Calculated properties

Calculations on Be2Si2Bi3Sb (C2) with PBEsol+D3(BJ) yield a theoretical band gap of 0.20 eV.
With PET-OMAD-S (machine-learned potential), we obtain for tetragonal WMo₂Al (P4₂/mmc, #131) (remark: without LO-TO splitting) a highest Γ-point phonon frequency of 350 cm⁻¹.